Calculated properties

Calculations on HfMoGe2 [Imm2, No. 44] with HSE03 yield a density of states within about 0.2 eV of the Fermi level of 0.668 states/eV per atom and a mean Fermi velocity of 2.709 10⁵ m/s.